Calculated properties

## Pd3Pt3B2 in Cmcm, No. 63
DFT-r2SCAN results
width of the hyperbolic region: 0.00 eV
average imaginary part of the interband relative permittivity (800–2500 nm): 37

## Ca2NiSn3 in Cm, No. 8
DFT-r2SCAN results
width of the hyperbolic region: 0.00 eV
average imaginary part of the interband relative permittivity (800–2500 nm): 35

## CaZn2Al in Cmcm, No. 63
DFT-r2SCAN results
width of the hyperbolic region: 0.00 eV
average imaginary part of the interband relative permittivity (800–2500 nm): 30

## BaMgRuGa2 in P4/mmm, No. 123
DFT-r2SCAN results
width of the hyperbolic region: 0.00 eV
average imaginary part of the interband relative permittivity (800–2500 nm): 2.8

## Ca3Au2Ge in Cmmm
DFT-r2SCAN results
width of the hyperbolic region: 0.00 eV
average imaginary part of the interband relative permittivity (800–2500 nm): 30

## Mg4Zn3 in R-3, No. 148
DFT-r2SCAN results
width of the hyperbolic region: 0.00 eV
average imaginary part of the interband relative permittivity (800–2500 nm): 70

## Y2P in R-3m, No. 166
r²SCAN+rVV10 results
width of the hyperbolic region: 0.26 eV
average imaginary part of the interband relative permittivity (800–2500 nm): 18

## Mg5Ga2Bi in I4/mcm, No. 140
DFT-r2SCAN results
width of the hyperbolic region: 0.00 eV
average imaginary part of the interband relative permittivity (800–2500 nm): 39

## LaAu2InAl in P4/nmm, No. 129
DFT-r2SCAN results
width of the hyperbolic region: 0.00 eV
average imaginary part of the interband relative permittivity (800–2500 nm): 26

## MgAl in I41/a
DFT-r2SCAN results
width of the hyperbolic region: 0.00 eV
average imaginary part of the interband relative permittivity (800–2500 nm): 61

## Sr2Cu4Zn3Ga in P-4m2
DFT-r2SCAN results
width of the hyperbolic region: 0.00 eV
average imaginary part of the interband relative permittivity (800–2500 nm): 47

## Ca3Ag3Au in R-3, No. 148
DFT-r2SCAN results
width of the hyperbolic region: 0.00 eV
average imaginary part of the interband relative permittivity (800–2500 nm): 42

## Sr2CaPd6PtB2 in R-3m
DFT-r2SCAN results
width of the hyperbolic region: 0.00 eV
average imaginary part of the interband relative permittivity (800–2500 nm): 39

## CaNbN2 in R-3m, No. 166
DFT-r2SCAN results
width of the hyperbolic region: 0.23 eV
average imaginary part of the interband relative permittivity (800–2500 nm): 2.1

## Y2Pt6Ga in C2/m, No. 12
DFT-r2SCAN results
width of the hyperbolic region: 0.00 eV
average imaginary part of the interband relative permittivity (800–2500 nm): 32

## Y2NiAu3Ga4 in P-4m2, No. 115
DFT-r2SCAN results
width of the hyperbolic region: 0.00 eV
average imaginary part of the interband relative permittivity (800–2500 nm): 28

## CuAu5Zn6 in Immm, No. 71
DFT-r2SCAN results
width of the hyperbolic region: 0.00 eV
average imaginary part of the interband relative permittivity (800–2500 nm): 18

## Mg2Rh3As in R-3m, No. 166
DFT-r2SCAN results
width of the hyperbolic region: 0.00 eV
average imaginary part of the interband relative permittivity (800–2500 nm): 39

## Sc3Au2Al4 in C2/m, No. 12
DFT-r2SCAN results
width of the hyperbolic region: 0.00 eV
average imaginary part of the interband relative permittivity (800–2500 nm): 38

## La2Pt4Ge3P in Pm, No. 6
DFT-r2SCAN results
width of the hyperbolic region: 0.00 eV
average imaginary part of the interband relative permittivity (800–2500 nm): 29

## La2Rh3Cu7 in P2/m
DFT-r2SCAN results
width of the hyperbolic region: 0.00 eV
average imaginary part of the interband relative permittivity (800–2500 nm): 38

## BaMg6Al2 in P4/mmm
DFT-r2SCAN results
width of the hyperbolic region: 0.00 eV
average imaginary part of the interband relative permittivity (800–2500 nm): 40

## YAuIn2 in Cmcm, No. 63
DFT-r2SCAN results
width of the hyperbolic region: 0.00 eV
average imaginary part of the interband relative permittivity (800–2500 nm): 29

## NbPd9Cu2 in P4/mmm
DFT-r2SCAN results
width of the hyperbolic region: 0.00 eV
average imaginary part of the interband relative permittivity (800–2500 nm): 59